Simulation summary

We ran an optimally tuned hybrid (PBE-based) on CsRbPb2 in I4_1/acd, #142 and found that its tuned share of exact exchange at short range is 23.8 % and its spread of the Wannier function that it's tuned on is 8.65 Å².

When NiAu3O6 in R-3m, #166 is calculated with r²SCAN+U, the bulk modulus is 54 GPa.

We ran r2SCAN on ErHgTl in P6_3mc, #186 (remark: 4f moments left out) and found that its magnetic moment is 0.0 μB/atom.

We ran r2SCAN on orthorhombic strontium tin oxide in Pnma, #62 and found that its bulk modulus is 162 GPa.

When TaSi in Pnma, #62 is calculated with r2SCAN, the highest zone-centre line's slope with pressure is 4.07 cm⁻¹ per GPa, the highest zone-centre line's Grüneisen parameter is 1.89, the highest Raman-active line's slope with pressure is 4.07 cm⁻¹ per GPa, the least Grüneisen parameter of a zone-centre line above 50 cm⁻¹ is 1.30, the bulk modulus under hydrostatic pressure is 210 GPa and the highest vibration at Γ, without the longitudinal shift is 452 cm⁻¹.

When Y5Ni4AuSnSb4 in I-4, #82 (temperature: 300) is calculated with Boltzmann equation in PET-MAD, on a structure that the potential relaxed and DFT didn't, the mean lattice thermal conductivity at 300 K by the Boltzmann equation in a learned potential is 2.81 W/(m K), the lattice thermal conductivity in its best direction at 300 K by the Boltzmann equation in a learned potential is 3.05 W/(m K), the lattice thermal conductivity in its worst direction at 300 K by the Boltzmann equation in a learned potential is 2.69 W/(m K), the ratio of the best direction's lattice thermal conductivity to the worst's at 300 K by the Boltzmann equation in a learned potential is 1.13, the mean lattice thermal conductivity with one isotope of each element at 300 K by the Boltzmann equation in a learned potential is 2.83 W/(m K) and the mean width of the phonons, as a share of their frequency, at 300 K by the Boltzmann equation in a learned potential is 1.10 %.

We ran r²SCANh on BaTaNbO6 in R3, #146 and found that its formation energy is -3.2 eV/atom.

We ran PBEsol on Li3NiIr5Zn (40-1) in Cm, #8 (ISPIN = 1) and found that its surface energy is 2.0 J/m2.

We ran r²SCAN with spin-orbit coupling, by independent particles and with the shift to HSE06's gap on LuNbO3 in Ima2, #46 (gap: HSE06, wavelength: 589, thickness: 500) and found that its spread of the onset of absorption between polarisations with spin-orbit coupling is 1.81 eV, its absorption coefficient at 589 nm with spin-orbit coupling is 0 per μm, its limiting solar efficiency of a film 500 nm thick with spin-orbit coupling is 17.3 % and its electronic permittivity by independent particles with spin-orbit coupling is 6.73.

When C15 TaV2 in Fd-3m, #227 is calculated with r2SCAN, the density is 10.50 g/cm³, the cohesive energy is 5.89 eV/atom and the states at Fermi level is 1.716 per eV per atom.

When Mg3MnO4 in Pm-3m, #221 (temperature: 300, grain: 20) is calculated with Boltzmann equation in PET-OMat, on a structure that the potential relaxed and DFT didn't (remark: without scattering by spins), the lattice thermal conductivity along b at 300 K by the Boltzmann equation in a learned potential is 17.22 W/(m K), the lattice thermal conductivity along c at 300 K by the Boltzmann equation in a learned potential is 17.22 W/(m K) and the mean lattice thermal conductivity in grains of 20 nm at 300 K by the Boltzmann equation in a learned potential is 6.60 W/(m K).

When Zn2SnSb2I2 in P-4m2 (temperature: 600, bands: hse06, carriers: electrons, doping: 19) is calculated with AMSET without the carriers' screening of phonons (r²SCAN's bands fitted to HSE06's, with spin-orbit coupling), the Seebeck coefficient with 10¹⁹ electrons per cm³ at 600 K by AMSET is -180 μV/K, the peak power factor with electrons at 600 K by AMSET is 3.9 μW/(cm K²), the peak power factor with electrons at 600 K by AMSET along the best axis is 4.6 μW/(cm K²), the ratio of the best axis's peak power factor with electrons at 600 K by AMSET to the worst axis's at that doping is 1.9 and the peak figure of merit with electrons at 600 K for an assumed lattice is 0.21.